Computed values

1. the gas-phase reaction BiMe2(OtBu) → BiMe2 + OtBu: r2SCAN-D4//PBE0-D3(BJ) (remark: not checked against measurements) bond dissociation enthalpy at 298 K 243.2 kJ/mol
2. SiC in P63mc, O on C's site at the C core of the basal 90° Shockley partial, 4H polytype, Burgers vector 1/3⟨1-100⟩, line along ⟨11-20⟩, glide plane (0001), core structure: glide set, with the double-period reconstruction, one defect per 12.3 Å of line: HSE06 on r2SCAN geometries (remark: the same calculation in r2SCAN missed its lab check in Si) binding energy to the dislocation (positive if they attract, Fermi level at mid-gap, charge 0 at the core and +2 in the bulk) 2.78 eV, binding energy to the dislocation (positive if they attract, charge 0) 4.09 eV
3. gas-phase dissociative ionization e⁻ + TaCl2(OEt) → TaCl2 + OEt⁺ (rearranged) + 2 e⁻: PBE0-D3(BJ)//ωB97X-D3(BJ) (remark: not checked against measurements; a ground state's spin is unsure) thermochemical threshold energy at 0 K 11.24 eV
4. zinc-blende AlAs in F-43m, O(As)–Hᵢ pair, most stable geometry for each charge state: r²SCAN (remark: not checked against measurements) relaxation volume (charge 0) -21.5 Å³, slope of the formation energy with tensile biaxial strain in the (001) plane (charge 0, minimum over orientations) 66 meV/%, slope of the formation energy with tensile biaxial strain in the (001) plane (charge 0, maximum over orientations) 188 meV/%, slope of the formation energy with tensile strain under uniaxial stress along [110] (charge 0, minimum over orientations) -26 meV/%, slope of the formation energy with tensile strain under uniaxial stress along [110] (charge 0, maximum over orientations) 108 meV/%
5. Ge in place of one Si atom 3.2 Å below the Si-terminated Mo3Si(110) surface: r2SCAN+rVV10 on rescaled rev-vdW-DF2 geometries (remark: the same calculation in rev-vdW-DF2 missed its lab check on pure metals) substitution energy (Ge taken from solid Ge, Si returned to solid Si) 0.63 eV
6. rhombohedral LaAlO₃, Tiᵢ defect: r2SCAN with HSE06 band edges (remark: a lower state may be missing; the guest may have taken a host atom's site; less sure for a partly filled d or f shell; r2SCAN misplaces the host's 4f levels; the host's gap may be too narrow) transition level above valence band (+4/+2) 3.09 eV, transition level below conduction band (+4/+2) 2.23 eV
7. (314) TB in β-Sn: GGA-PBEsol (remark: the same calculation in r2SCAN missed its lab check; a lower structure may exist; may depend on the cell's size; sensitive to the k-points) grain boundary energy 0.271 J/m²
8. gaseous RuCp(SiH3)(CO)2⁺, doublet, cation of: dicarbonyl(cyclopentadienyl)(silyl)ruthenium: ωB97X-D3(BJ) Hirshfeld charge on the Ru atom 0.36 e, Hirshfeld charge on the cyclopentadienyl ligand 0.36 e, Hirshfeld charge on the silyl ligand 0.06 e, Hirshfeld charge on each carbonyl ligand 0.11 e, Hirshfeld spin population on the Ru atom 0.60, Hirshfeld spin population on the cyclopentadienyl ligand 0.19
9. bare W(110), tetrakis(tert-butoxo)hafnium adsorbed on a full inhibitor layer of trimethoxy(propyl)silane (bound by Si(nPr)(OMe)3 → SiC5H13O2* + CH2O* + ½ H2; 2.0 per nm²), 1.48 nm² cell: transition-state theory on r2SCAN+rVV10 (remark: not checked against measurements; with estimated vibrations) Arrhenius activation energy of molecular desorption (250 °C) 0.96 eV, log10 of the prefactor of molecular desorption in s⁻¹ (250 °C) 20.8, log10 of the rate constant of molecular desorption in s⁻¹ (150 °C) 9.4, log10 of the rate constant of molecular desorption in s⁻¹ (250 °C) 11.6, log10 of the rate constant of molecular desorption in s⁻¹ (350 °C) 13.1
10. amorphous InGaZnO4 of low density (4.75 g/cm³), In atom (bonded to 5 O; to 6 O without the defect; 2.42 Å from the defect) at an O vacancy (charge 0; the missing O was bonded to 2 In and 1 Ga; nearest metals Ga at 1.9 Å, In at 1.9 Å, In at 2.4 Å, Zn at 3.3 Å and Zn at 3.4 Å): r²SCAN (remark: not checked against measurements; a learned potential made the glass; the structure isn't a minimum in HSE06; with the core hole its sign may differ) initial-state In 1s binding-energy shift (relative to its element's mean in the defect-free film) 0.66 eV, initial-state In 1s binding-energy shift (relative to the same atom without the defect) 0.71 eV
11. amorphous Si3N4 with 4.3 NH2 and 4.3 NH per nm², full inhibitor layer of CF3COOH (bound by CF3COOH + NH2* → C2O2F3* + NH3), 1.16 nm² cell, 3.4 molecules per nm²: HSE06-D3(BJ)//r2SCAN+rVV10 (remark: r2SCAN+rVV10 missed its lab check on layers' densities and losses; one patch of a glass that a learned potential made; the slab has a lower form) mean reaction energy per molecule -0.56 eV, reaction energy of putting back the most weakly held molecule -0.28 eV
12. pristine NiAl(110), Cl atom (bonded to Zr, and to Al of the surface; one of 4 alike) of intact adsorbed ZrCl4, coverage = 1.08/nm2: RPBE ΔSCF on r2SCAN+rVV10 geometries (remark: its lab check passed, but had no case like this) core-level Cl 2p3/2 binding energy (from the Fermi level, calibrated to one measured line) 198.75 eV
13. otherwise H-terminated Si(001)-2×1, band of the symmetric Si-H stretch of SiH2 bonded to Cl and Ge (one mode per cell) at the reacting site after the step SiH2Cl2(g) → SiH2Cl* + Cl* (at the two atoms of one dimer (bare Si and bare Ge)), computational cell 2.4 nm² in area: rev-vdW-DF2 (remark: the product may have lower forms) harmonic wavenumber 2122 cm-1
14. freestanding anatase (I41/amd) TiO₂ (112) slab with 6 cation layers, in-plane lattice: relaxed, reference area: as cut, surfaces: bare: r2SCAN+rVV10 (remark: not checked against measurements) spacing between cation layers 1 and 2 (counted from the surface, mean of both faces) 2.257 Å, spacing between cation layers 2 and 3 (counted from the surface, mean of both faces) 2.303 Å, spacing between cation layers 3 and 4 (counted from the surface, mean of both faces) 2.298 Å
15. the gas-phase dissociative ionization e⁻ + SiH2ClBr → SiH2Cl⁺ + Br + 2 e⁻: PBE0-D3(BJ)//ωB97X-D3(BJ) (remark: not checked against measurements) thermochemical threshold energy at 0 K 11.89 eV
16. amorphous In-Ga-Zn oxide (In:Ga:Zn = 1:1:2), In atom (bonded to 6 O; 3.78 Å from the defect) at interstitial H (charge +1; as a hydroxyl; nearest metals Zn at 2.3 Å, In at 2.6 Å, In at 2.8 Å, Ga at 2.8 Å and Zn at 3.3 Å): r²SCAN (remark: such values missed their lab check, which had only other elements; a learned potential made the glass) quadrupole coupling C_Q of ¹¹⁵In 211 MHz, field-gradient asymmetry η 0.67
17. BF₃ on the hydroxylated (0001) face of alpha-phase Al₂O₃ bearing 15.3 bridging OH nm⁻², non-dissociative adsorption, θ = 0.73 nm⁻²: r2SCAN+rVV10 net Bader charge on the adsorbate -0.08 e, vacuum level shift on adsorption 0.87 eV
18. amorphous InZnO_x (In/Zn = 2/1), O atom (bonded to 3 In and 1 Zn; 3.14 Å from the defect) at interstitial H (charge -1; as a hydroxyl; nearest metals In at 2.6 Å, Zn at 2.7 Å, In at 2.7 Å, In at 2.7 Å and Zn at 2.8 Å): LAK on r2SCAN geometries (remark: such values missed their lab check; a learned potential made the glass; it may ionize in a larger cell; metals trap two of the electrons, and in HSE06 such forms are almost never as stable as charge +1) quadrupole coupling C_Q of ¹⁷O -1.63 MHz
19. amorphous In-Ga-Zn oxide (In:Ga:Zn = 1:3:6), O atom (neighbours Zn at 1.88 Å (which has 3 O), Zn at 1.89 Å (4 O), In at 2.04 Å (5 O); 2.84 Å from the defect) at an O vacancy (charge +1; the missing O was bonded to 4 Zn; nearest metals Zn at 1.8 Å, Zn at 2.1 Å, Zn at 2.7 Å, Zn at 2.8 Å and Ga at 3.5 Å): r²SCAN (remark: not checked against measurements; a learned potential made the glass; this form is never the stable one in HSE06) isotropic ¹⁷O hyperfine coupling -45.3 MHz, principal ¹⁷O hyperfine value (smallest in size) -38.4 MHz, principal ¹⁷O hyperfine value (middle in size) -38.7 MHz, principal ¹⁷O hyperfine value (largest in size) -58.9 MHz
20. near-interfacial Si atom occupying one C site in a stack of SiO₂ on the polar planes of 4H-SiC, SiO₂ on C-face 4H-SiC(000-1), interface 2, 5.8 Å deep in the 4H-SiC, site with 4 Si neighbours: r²SCAN (remark: one site in one model; shallow levels aren't counted) stable charge with the Fermi level at the VBM of 4H-SiC 1 e, stable charge with the Fermi level at the CBM of 4H-SiC 0.00 e
21. amorphous SiO₂ (densified), one H2O molecule, energetically preferred site in one glass model, centered 2.16 Å from the nearest atom of the unperturbed network, closest approach H–O at 1.71 Å: PBE0-D3(BJ) on r2SCAN+rVV10 geometries (remark: not checked against measurements; the glass is a bond-switching model) solution energy (from the free gas, negative if bound) -0.49 eV
22. the aqueous equilibrium [Ni(H2O)6]²⁺ + C2O4²⁻ ⇌ [Ni(C2O4)(H2O)4] + 2 H2O, ligand, in any protonation state: oxalate: ωB97M-V/SMD//B3LYP-D4 with no outer waters (remark: this method missed its lab check; the method's mean absolute error on like measurements is 8.1 log units) log10 of the binding constant at 25 °C 15.4, standard Gibbs energy of reaction at 25 °C -87.6 kJ/mol
23. adlayer of AlF on the Al-terminated (110) surface of Al₃Ta, slab area 1.4 × 10⁻¹⁴ cm² per cell: rev-vdW-DF2 (remark: at best metastable in rev-vdW-DF2) work function (8.6 per nm²) 4.42 eV, mean Bader charge per adsorbate (8.6 per nm²) -0.11 e, work function (12.9 per nm²) 5.32 eV
24. amorphous InZnO_x (In/Zn = 1/1), O atom (bonded to 2 In and 2 Zn; 3.12 Å from the defect) at an O vacancy holding one H (charge +1; as H on metal; the missing O was bonded to 2 In and 1 Zn; nearest metals In at 2.0 Å, Zn at 2.1 Å, In at 2.2 Å, In at 3.1 Å and Zn at 3.7 Å): r²SCAN (remark: such values missed their lab check; a learned potential made the glass) quadrupole coupling C_Q of ¹⁷O 1.22 MHz, field-gradient asymmetry η 0.82
25. bare WC(0001), ending in W, MoCl5 adsorbed on a full inhibitor layer of aniline (bound by aniline → C6H6N* + ½ H2; 3.4 per nm²), less one molecule per cell,, cell footprint 0.88 nm², gas pressure set to 10 Pa: transition-state theory on r2SCAN+rVV10 (remark: not checked against measurements; with estimated vibrations) log10 of the equilibrium fractional coverage by the intact molecule, ignoring reactions (400 °C) 0.0
26. beta-Ga2O3 in C2/m, Mg on Ga's site, charge +1, spin 1, on the Ga site with 6 O at a mean 2.00 Å, about C1 symmetry, nucleus: Ga with 4 O at 1.81 to 1.90 Å, 4.58 Å from the atom with the most spin: PBEsol on HSE06 geometries quadrupole coupling eQVzz/h of ⁶⁹Ga 26.5 MHz, net spin on the atom (in its Voronoi cell) -0.003 electrons
27. Li adatom defect in free-standing monolayer MoTe₂ (2H phase): r2SCAN+rVV10 (remark: such values missed their lab check) transition level above valence band (+1/0) 0.84 eV, transition level below conduction band (+1/0) 0.33 eV, transition level relative to the vacuum level (+1/0) -4.24 eV
28. gaseous Ag(hfac)(SMe2), hfac: hexafluoroacetylacetonato: PBE0-D3(BJ) dipole moment 6.98 D, HOMO energy -6.89 eV, calculated HOMO-LUMO gap 4.99 eV, zero-point energy 378.1 kJ/mol, standard entropy at 298 K 615 J/(mol K), harmonic wavenumber of the strongest infrared band 1723 cm-1
29. hexagonal Os in P6₃/mmc, isolated 1.9 nm thick (10-10) slab, conduction along [1-210] at 300 K, 16 layers of atoms, each face ending in Os and cut 0.79 Å above the layer beneath: PBEsol on rescaled r2SCAN geometries (remark: not checked against measurements; functionals differ widely on its moments) ballistic conductance per width (Fermi level shifted by -0.2 eV) 28.3 G₀/nm, ballistic conductance per width (Fermi level shifted by -0.1 eV) 29.1 G₀/nm, ballistic conductance per width (Fermi level shifted by +0.1 eV) 29.1 G₀/nm, ballistic conductance per width (Fermi level shifted by +0.2 eV) 29.7 G₀/nm
30. near-interface O vacancy with added NH, for a-Al₂O₃ on a-InGaZn₄O₇, a-Al₂O₃ side of interface 1, d = 0.2 Å: r²SCAN (remark: one site in one model; a metastable level in HSE06; the glass itself may hold the carrier; the passivant doesn't stay bonded at the defect; the same calculation in HSE06 missed its lab check) transition level above valence band of amorphous InGaZn4O7 (+1/0) 0.19 eV
31. substitutional O at an inner N site in a freestanding WSi₂N₄ monolayer: rev-vdW-DF2 (remark: such values missed their lab check) transition level above valence band (+1/-1) 1.33 eV, transition level below conduction band (+1/-1) 0.75 eV, transition level relative to the vacuum level (+1/-1) -4.01 eV
32. polar o-ZrO₂ with 6.25% of the cations replaced by Sc and 1.56% of the O sites left vacant as compensation, (111) film, -3% biaxial strain, Zr₃₀Sc₂O₆₃ SQS cell, homogeneous polarization switching with polar and spacer layers interchanged: HSE06 on r2SCAN+rVV10 geometries (remark: not checked against measurements) switching barrier 29.1 meV per formula unit